Computed values

* amorphous SiO2 surface with Si-CH3 species at an areal density of 4.1 nm⁻², C atom (bonded to 3 H and C; C-C 1.50 Å) of intact adsorbed AlMe2(OiPr), surface coverage 0.69 nm⁻²: PBEsol ΔSCF on r2SCAN+rVV10 geometries (remark: its lab check passed, but had no case like this; one small patch, and a learned potential made the glass) core-level C 1s binding energy (from the vacuum level of the adsorbate-free surface, calibrated to one measured line) 289.36 eV
* amorphous Si3N4 with areal densities of 4.3 × 10¹⁴ NH2/cm² and 4.3 × 10¹⁴ NH/cm², C atom (in C9H10O2Ru; bonded to O and Ru, and to N of the surface) of reacted RuCpEt(CO)2 (inserted into a surface Si-N bond), surface coverage 0.86 nm⁻²: PBEsol ΔSCF on r2SCAN+rVV10 geometries (remark: its lab check passed, but had no case like this; one small patch, and a learned potential made the glass; the surface is metastable, as it has a lower form; other products may be lower) core-level C 1s binding energy (from the vacuum level of the adsorbate-free surface, calibrated to one measured line) 290.43 eV
* H/Ru(0001) (1 ML, fcc hollow), C atom (in C4H9O; bonded to 2 H, O and C) of reacted butanal (turned into C4H9O (with H from the slab, on Ru)), surface coverage 0.99 nm⁻²: RPBE ΔSCF on r2SCAN+rVV10 geometries (remark: its lab check passed, but had no case like this; other products may be lower) core-level C 1s binding energy (from the Fermi level, calibrated to one measured line) 285.86 eV
* clean (100)-oriented TiN surface, C atom (bonded to 3 H and Al, and to Ti of the surface) of intact adsorbed AlMe2Cl, surface coverage 0.86 nm⁻²: RPBE ΔSCF on r2SCAN+rVV10 geometries (remark: its lab check passed, but had no case like this) core-level C 1s binding energy (from the Fermi level, calibrated to one measured line) 284.44 eV
* hydroxylated monoclinic HfO2(-111), with 2.3 terminal OH and 2.3 bridging OH per nm², C atom (bonded to 3 H and N; one of 6 alike) of intact adsorbed HfCp(NMe2)3, coverage 0.76 per nm²: PBEsol ΔSCF on r2SCAN+rVV10 geometries (remark: its lab check passed, but had no case like this) core-level C 1s binding energy (from the vacuum level of the adsorbate-free surface, calibrated to one measured line) 290.44 eV
* clean (110)-oriented RuAl surface, C atom (bonded to H and 2 C, and to Ru of the surface) of intact adsorbed hexafluoroacetylacetone (enol), surface coverage 1.00 nm⁻²: r2SCAN ΔSCF on r2SCAN+rVV10 geometries (remark: its lab check passed, but had no case like this) core-level C 1s binding energy (from the Fermi level, calibrated to one measured line) 284.22 eV
* gaseous tris(isopropylcyclopentadienyl)lanthanum (La(iPrCp)3), C atom (bonded to 3 C and La; one of 3 alike), single molecule in vacuum: PBEsol ΔSCF on r2SCAN+rVV10 geometries (remark: its lab check passed, but lacked some of these elements) core-level C 1s binding energy (from the vacuum level, calibrated to one measured line) 289.53 eV, core-level C 1s binding-energy shift (relative to C bonded to 4 H in gaseous CH4) -1.31 eV
* Si(110), with one H on each top Si atom, C atom (in C3H9Si; bonded to 3 H and Si; one of 3 alike) of the adsorbed product of the step Si-H* + SiMe3(NMe2) → Si-SiMe3* + HNMe2, coverage 0.80 per nm²: HSE06 ΔSCF on r2SCAN+rVV10 geometries (remark: its lab check passed, but had no case like this; the product may have lower forms) core-level C 1s binding energy (from the vacuum level of the adsorbate-free surface, calibrated to one measured line) 288.70 eV